Calculated properties

Q: What does r²SCAN give for intermetallic Ag2CuAl in P4mm, No. 99?
A: The resistivity times mean free path, ρλ (in the basal plane) is 9.592 10⁻¹⁶ Ω m² and the resistivity times mean free path, ρλ (along c) is 11.33 10⁻¹⁶ Ω m².

Q: What does r²SCAN give for intermetallic Rh2CuAl in P4mm, No. 99?
A: The resistivity times mean free path, ρλ (in the basal plane) is 6.417 10⁻¹⁶ Ω m² and the resistivity times mean free path, ρλ (along c) is 31.95 10⁻¹⁶ Ω m².

Q: What does GGA-PBEsol give for the lanthanum copper gallium germanide LaCu2GaGe in I4mm, No. 107?
A: The resistivity times mean free path, ρλ (in the basal plane) is 14.01 10⁻¹⁶ Ω m², the resistivity times mean free path, ρλ (along c) is 11.19 10⁻¹⁶ Ω m², the Poisson's ratio (Hill average) is 0.298, the longitudinal speed of sound in a polycrystal is 4.646 km/s, the transverse speed of sound in a polycrystal is 2.491 km/s and the elastic Debye temperature is 317.6 K.

Q: What does r²SCAN give for intermetallic LaPt2Ga in R-3m, No. 166?
A: The resistivity times mean free path, ρλ (in the basal plane) is 9.937 10⁻¹⁶ Ω m² and the resistivity times mean free path, ρλ (along c) is 15.31 10⁻¹⁶ Ω m².

Q: What does r²SCAN give for HfZrMoPd in P4mm?
A: The resistivity times mean free path, ρλ (in the basal plane) is 11.02 10⁻¹⁶ Ω m² and the resistivity times mean free path, ρλ (along c) is 16.74 10⁻¹⁶ Ω m².

Task: estimate the r²SCAN result for intermetallic Ca2Ag in I4/mmm, No. 139.
Answer: resistivity times mean free path, ρλ (in the basal plane) 13.36 10⁻¹⁶ Ω m² and resistivity times mean free path, ρλ (along c) 13.67 10⁻¹⁶ Ω m²

Task: estimate the GGA-PBEsol result for intermetallic CaPd3Au2 in P6/mmm, No. 191.
Answer: resistivity times mean free path, ρλ (in the basal plane) 16.63 10⁻¹⁶ Ω m², resistivity times mean free path, ρλ (along c) 11.28 10⁻¹⁶ Ω m², Poisson's ratio (Hill average) 0.322, longitudinal speed of sound in a polycrystal 4.219 km/s, transverse speed of sound in a polycrystal 2.161 km/s and elastic Debye temperature 272.6 K

Q: What does r²SCAN give for the silver tin antimonide AgSn2Sb in R3m, No. 160?
A: The resistivity times mean free path, ρλ (in the basal plane) is 16.06 10⁻¹⁶ Ω m² and the resistivity times mean free path, ρλ (along c) is 7.094 10⁻¹⁶ Ω m².

Q: What does r²SCAN give for bcc niobium metal (uniaxial strain ∥ [001]: +1.5%)?
A: The resistivity times mean free path, ρλ (in the basal plane) is 3.955 10⁻¹⁶ Ω m², the resistivity times mean free path, ρλ (along c) is 4.029 10⁻¹⁶ Ω m², the energy relative to the unstrained cell is 2.309 meV/atom and the uniaxial stress, positive in tension is 2.350 GPa.

Q: What does GGA-PBEsol give for niobium gallium carbide (Nb2GaC) in R-3m, No. 166?
A: The resistivity times mean free path, ρλ (in the basal plane) is 11.72 10⁻¹⁶ Ω m², the resistivity times mean free path, ρλ (along c) is 12.03 10⁻¹⁶ Ω m² and the energy relative to the R3m structure is 76.24 meV/atom.

Q: What does GGA-PBEsol give for intermetallic CaHfPt2 in P4/mmm, No. 123 (at the lattice parameters of CaHfNi2)?
A: The resistivity times mean free path, ρλ (in the basal plane) is 10.44 10⁻¹⁶ Ω m² and the resistivity times mean free path, ρλ (along c) is 9.458 10⁻¹⁶ Ω m².

Q: What does GGA-PBEsol give for intermetallic NbTa2W3 in P4/mmm, No. 123?
A: The resistivity times mean free path, ρλ (in the basal plane) is 6.478 10⁻¹⁶ Ω m², the resistivity times mean free path, ρλ (along c) is 7.504 10⁻¹⁶ Ω m², the Poisson's ratio (Hill average) is 0.356, the longitudinal speed of sound in a polycrystal is 4.681 km/s, the transverse speed of sound in a polycrystal is 2.215 km/s and the elastic Debye temperature is 291.4 K.